Calculations on K2NiPbO4 [No. 10] (magnetic moments reversed on every other (100) plane) with GAM (remark: doubtful: it includes the strain energy of another functional's geometry) yield a total energy minus that of the run with ferromagnetic starting moments of -11.83 meV per Ni atom.